When a Zn atom (neighbours O at 1.86, 1.91 and 1.97 Å; nearest metal Zn at 2.72 Å; 2.33 Å from the defect) at an O vacancy (charge +2; the missing O was bonded to 1 In, 1 Ga and 2 Zn; nearest metals Zn at 2.0 Å, Zn at 2.3 Å, In at 2.6 Å, Ga at 2.6 Å and In at 3.3 Å) in amorphous 3:1:2 indium-gallium-zinc oxide is calculated with HSE06 ΔSCF on r²SCAN geometries (remark: not checked against measurements; a learned potential made the glass; without the cell's charged background, about 0.2 eV higher per unit of positive charge), the core-level Zn 2p binding-energy shift (relative to its element's mean in the defect-free film) is 1.01 eV. When (1-ethyl-1,4-cyclohexadiene)(ethylbenzene)ruthenium adsorbed on a full inhibitor layer of aniline (bound by aniline → C6H6N* + ½ H2; 4.5 per nm²), less one molecule per cell, on bare TiN(100) (1.78 nm² cell) is calculated with rev-vdW-DF2//r²SCAN+rVV10 (remark: not checked against measurements; its electronic state is in doubt), the molecular adsorption energy (negative if bound) is -0.76 eV. When an O atom (bonded to 1 Ga and 2 Zn; 2.44 Å from the defect) at interstitial H (charge -1; as a hydroxyl; nearest metals Zn at 2.4 Å, Zn at 2.5 Å, Ga at 2.5 Å, Ga at 2.5 Å and In at 2.8 Å) in InGaZnO4 in the amorphous phase is calculated with LAK on r²SCAN geometries (remark: such values missed their lab check; a learned potential made the glass; metals trap two of the electrons, and in HSE06 such forms are almost never as stable as charge +1; the sign means little, as η is near 1), the quadrupole coupling C_Q of ¹⁷O is -4.09 MHz. We ran DFT-r2SCAN on the Zn_In-N_O complex in bixbyite indium sesquioxide in Ia-3, no. 206 (charge +1, C1 symmetry, local vibrational mode: the only one, mainly a stretch of O-N) (remark: its lab check passed, but had no case like this) and found that its isotope shift of the harmonic wavenumber (¹⁵N in place of ¹⁴N at the defect's N) is -18.3 cm-1 and its isotope shift of the harmonic wavenumber (¹⁸O in place of ¹⁶O at an O 1.39 Å from the defect's N) is -24.9 cm-1. When the reaction CH2CHC(O)CHCCHC* → CHCHC(O)CHCCHC* + H* on Ru(0001) is calculated with RPBE//rev-vdW-DF2 (remark: not checked against measurements), the reaction energy (each species adsorbed separately) is -0.18 eV. We ran DFT-HSE06 on the N_O defect in quartz (silicon(IV) oxide) in P3221, no. 154 (charge +1, spin 1, about C1 symmetry, nucleus: O with 2 Si at 1.59 to 1.63 Å, 2.57 Å from the atom with the most spin) (remark: HSE06, which gave the structure, may spread the hole too far) and found that its principal ¹⁷O hyperfine value (smallest in size) is -5.85 MHz, its principal ¹⁷O hyperfine value (middle in size) is -7.26 MHz, its principal ¹⁷O hyperfine value (largest in size) is -18.4 MHz and its core-polarization part of the isotropic ¹⁷O hyperfine coupling is 3.47 MHz. We ran r²SCAN-D4/SMD//B3LYP-D4 on the aqueous cleavage of the Si-Si bond of Si(OH)3-SiH3 (a cluster model of silicon) by HF2⁻ (4 further explicit waters, etchant at 1 mol/L, an alternative to the lowest path found, associative path) (remark: this method missed its lab check) and found that its Gibbs energy barrier at 25 °C (largest rise from the reactants or any minimum reached first) is 50.4 kJ/mol. We ran r²SCAN + transition-state theory with r²SCAN vibrations on HfAl in Cmcm, no. 63 (Al-rich by 0.2 at.%) (remark: this method missed its lab check on diffusion in compounds; a lower path may exist) and found that its Arrhenius activation energy at 300 °C of the net-transport (not tracer) diffusivity of whole formula units (along a) is 4.03 eV, its log10 of the net-transport (not tracer) diffusivity of whole formula units in cm²/s at 100 °C (along a) is -57.1, its log10 of the net-transport (not tracer) diffusivity of whole formula units in cm²/s at 300 °C (along a) is -38.3, its log10 of the net-transport (not tracer) diffusivity of whole formula units in cm²/s at 400 °C (along a) is -33.0, its prefactor of the net-transport (not tracer) diffusivity of whole formula units (along a) is 0.001 cm²/s and its activation volume of the net-transport (not tracer) diffusivity of whole formula units (along a) is 1.03 atomic volumes.